Calculated properties

Formula & System & Functional & net magnetic moment of the simulation cell (spin only) [μB] & Maximum local spin moment [μB] \\
\hline
vacancy-ordered double perovskite cesium hexaiodostannate(IV) & sulfur substitutional on iodine, 1 out of 24 & PBE & 1 & 0.405 \\